Simulation summary

Task: estimate the PBEsol result for Ta$_{3}$VCr$_{8}$ (space group P-4m2, no. 115).
Answer: C$_{33}$ 350.3 GPa, C$_{44}$ 88.54 GPa, ν (Hill average) 0.358, polycrystalline longitudinal sound velocity 5.849 km/s, shear sound speed (polycrystalline) 2.753 km/s and θ$_{D}$^el 391.1 K

Task: estimate the MS1 result for InGaP$_{2}$ (space group Pmc2$_{1}$, no. 26).
Answer: calculated direct band gap 1.453 eV
In the lab, Ga0.5In0.5P (alloy, F-43m) shows a band gap of 1.92 eV (298 K, totally disordered alloy, near 1:1 Ga:In).

Task: estimate the LDA result for CoNiGeSi$_{3}$ (space group R3m, no. 160) (uniaxial strain ∥ [0001]: +0.8%).
Answer: DOS within ~0.2 eV of E$_{F}$ 0.192 states/eV per atom

Q: What does r2SCAN give for Zn2Sb2O7 (space group C2/m)?
A: The calculated bandgap energy is 2.15 eV.

Task: estimate the PET-OMat-S (machine-learned potential) result for BaGa$_{2}$As$_{2}$ (space group R-3m, no. 166).
Answer: heat of formation -0.60 eV per atom

Q: What does MS2 give for CdGaSbSe (space group R3m)?
A: The calculated direct band gap is 0.466 eV.

Task: estimate the r2SCAN result for Sn$_{4}$AsI$_{5}$ (space group C2/m, no. 12).
Answer: volume 38.0 A^3/atom

Q: What does HSE06 give for In$_{3}$GaN$_{2}$Sb$_{2}$ (space group C2/m, no. 12)?
A: The calculated bandgap energy is 0.00 eV.

Q: What does PET-OMat-S (machine-learned potential) give for PtAs (space group P-3m1, no. 164)?
A: The C$_{44}$ is 44.89 GPa, the ν (Hill average) is 0.385, the polycrystalline longitudinal sound velocity is 3.721 km/s, the shear sound speed (polycrystalline) is 1.610 km/s and the θ$_{D}$^el is 199.7 K.

Task: estimate the PBEsol result for CoNiCd$_{2}$ (space group P4/mmm, no. 123) (remark: without LO-TO splitting).
Answer: ω$_{max}$(Γ) 227 cm⁻¹

Q: What does r2SCAN give for Na$_{2}$Ga$_{2}$O$_{2}$SSe (space group Pm, no. 6) ((001) in-plane biaxial strain of -2%)?
A: The static relative permittivity is 6.8.

Q: What does r2SCAN+rVV10 give for 4H-SnS2 (space group P63mc) (at 6 GPa)?
A: The volume is 20.4 A^3/atom.

Q: What does PBEsol give for BaCu4As2 (space group Cmmm) (-1.2% biaxial strain in the (100) plane) (remark: doubtful)?
A: The strain energy is 2.249 meV atom⁻¹.

Q: What does r2SCAN give for YTiN (space group P4/nmm, no. 129)?
A: The DOS within ~0.2 eV of E$_{F}$ is 0.684 states/eV per atom.

Q: What does TM give for IrWO$_{4}$ (space group I4$_{1}$md, no. 109) (remark: doubtful: the cell and its end members may not have kept one structure)?
A: The mixing energy relative to IrO$_{2}$ and WO$_{2}$ in the P42/mnm structure is 15.04 meV atom⁻¹.

Task: estimate the HSE06 result for Ca$_{2}$ScC$_{3}$ (space group Immm, no. 71).
Answer: DOS within ~0.2 eV of E$_{F}$ 0.236 states/eV per atom

Q: What does SOGGA give for Cu4Bi (space group I4/m)?
A: The volume is 14.4 A^3/atom.

Task: estimate the r2SCAN result for SrCa$_{2}$SSe$_{2}$ (space group Immm, no. 71).
Answer: mean separation ⟨d⟩ between calcium and its 6 closest neighbors 2.963 Å

Q: What does r2SCAN give for KAuCl2 (space group R-3m) (remark: doubtful)?
A: The directionally averaged hole effective mass (harmonic mean) is 2.319 m_0.

Q: What does PBEsol give for In$_{2}$Ga$_{3}$As$_{4}$P (space group I-4m2, no. 119)?
A: The C$_{33}$ is 99.44 GPa, the C$_{44}$ is 46.39 GPa, the ν (Hill average) is 0.265, the Vickers hardness (empirical model) is 5.466 GPa, the polycrystalline longitudinal sound velocity is 4.634 km/s and the shear sound speed (polycrystalline) is 2.622 km/s.

Task: estimate the PBEsol result for Lu2BiPO8 (space group C2).
Answer: heat of formation -2.48 eV per atom

Q: What does PBEsol give for Ta$_{2}$CN (space group P3m1, no. 156) ((0001) in-plane biaxial strain of -3%) (remark: without LO-TO splitting)?
A: The ω$_{max}$(Γ) is 726 cm⁻¹.

Task: estimate the r2SCAN0 result for Sc$_{2}$GaAl$_{2}$N$_{5}$ (space group R-3m, no. 166).
Answer: calculated bandgap energy 2.71 eV

Q: What does PBEsol give for CaZn$_{4}$Se$_{4}$Te (space group Imm2, no. 44) (remark: without LO-TO splitting)?
A: The ω$_{max}$(Γ) is 273 cm⁻¹.